When hexagonal LaGa₂ [P6/mmm] is calculated with a learned potential, on slabs that it relaxed and DFT didn't, the mean surface energy of the equilibrium shape, from slabs that a learned potential relaxed and DFT didn't is 1.19 J/m², the share of the equilibrium shape on its main form of face, from slabs that a learned potential relaxed and DFT didn't is 91 %, the flatness of the equilibrium shape, from slabs that a learned potential relaxed and DFT didn't is 1.08, the elongation of the equilibrium shape, from slabs that a learned potential relaxed and DFT didn't is 1 and the sphericity of the equilibrium shape, from slabs that a learned potential relaxed and DFT didn't is 0.91.